DFT results

* LuNiGa5 [P4/mmm]: DFT (PBEsol) DOS within ~0.2 eV of EF 0.367 states/eV per atom
* ordered Nb2.5Ta0.5W2 [P4/mmm]: r2SCAN+rVV10 DOS within ~0.2 eV of EF 0.809 states/eV per atom
* silver bismuth sulphide (AgBiS2) [R-3m]: PBE0 calculated band-gap energy 1.78 eV; vs expt.: AgBiS2 (cubic distorted rocksalt, Fm-3m): optical gap = 0.9 eV (bulk)
* simple hexagonal Si [P6/mmm], started as Cmcm: GFN1-xTB (tight binding) DOS within ~0.4 eV of EF 0.550 states/eV per atom, ΔE relative to P6/mmm 4.65 meV per atom
* Mo2NbPtSe8 [P2/m], at 2 GPa: r2SCAN+rVV10 lattice parameter along the a axis 6.128 Å, b lattice parameter 3.461 Å, c lattice constant 11.70 Å, ρ_calc 7.437 g/cm^3, ⟨dNN⟩ 2.540 Å, average Nb-site bond length (6 nearest neighbors) 2.596 Å
* ZnRhTe [F-43m]: LDA+SOC (remark: doubtful: the k-mesh, or the interpolation on it, may be too coarse) DOS within ~0.2 eV of EF 0.483 states/eV per atom
* SrSi4O9 [C2]: DFT (PBEsol) E_f -2.91 eV atom⁻¹
* Al6P3AsSb2 [P3m1]: PET-MAD-S 1.6 (machine-learned potential) elastic constant C44 34.14 GPa, Poisson's ratio (Voigt–Reuss–Hill average) 0.264, Vickers hardness HV from an empirical formula 5.610 GPa, polycrystalline longitudinal elastic wave velocity vl 5.880 km s⁻¹, transverse sound velocity vt of the polycrystalline aggregate 3.332 km s⁻¹, Debye temperature (elastic) 384.0 K
* CaFeSi2O6 [C2/c], spins alternating (001) planes: DFT (r2SCAN) calculated Eg^dir 1.184 eV
* ZrSiC2 [Pmc21]: DFT (r2SCAN) E_f -0.26 eV atom⁻¹
* In3GaAl2As6 [C222]: LAK (remark: doubtful: it includes the strain energy of another functional's geometry) E_f -0.47 eV atom⁻¹
* NaInHfF6 [P312]: DFT (PBEsol) calculated Eg^dir 4.175 eV
* Au2Sn2Te3 [P2_1/c], on the lattice of Ag2Sn2Te3: DFT (PBEsol) DOS within ~0.4 eV of EF 0.235 states/eV per atom
* SrPt2SbGe [P4/nmm]: r2SCAN+SOC E_f -0.79 eV atom⁻¹
* rock-salt YN [Fm-3m], +0.8% biaxial strain in the (110) plane: DFT (r2SCAN) lowest Γ-point phonon frequency excluding acoustic modes (imaginary reported as negative) 176.7 1/cm
* Rb2PdH6 [Fm-3m], +1% biaxial strain in the (001) plane: PET-OMat-S+D3(BJ) (machine-learned potential) E_strain 0.279 meV per atom, average of the two in-plane principal stresses (tension taken as positive) 0.263 GPa
* Pb3Zn4Te7 [Cm]: DFT-LDA (remark: doubtful) electron effective mass m* 0.69 mₑ
* Co3Ni2 [P4/mmm]: MACE-MPA-0 (machine-learned potential) bulk elastic modulus 221 GPa
* SbPS2Se2 [P1]: TASK electron effective mass m* 0.32 mₑ
* Cr2MoZn12 [I4/m], on the lattice of Cr2MoAu12: DFT-LDA magnetic moment per atom 0.50 Bohr magnetons per atom
* Co5NiCu [I4mm]: SevenNet-0 (machine-learned potential) lowest Γ-point phonon frequency excluding acoustic modes (imaginary reported as negative) 68.89 1/cm
* C6F8O4 [P-1], at 3 GPa: DD-r2SCANH calculated band-gap energy 6.85 eV
* Cu2CdGeS4 [Pmn21], at 12 GPa: DFT (r2SCAN) median of the energy distribution of optical transitions 5.676 eV
* Nb3CrC3 [R3m], -0.75% biaxial strain in the (0001) plane: DFT (r2SCAN) V/N 11.4 Å3/atom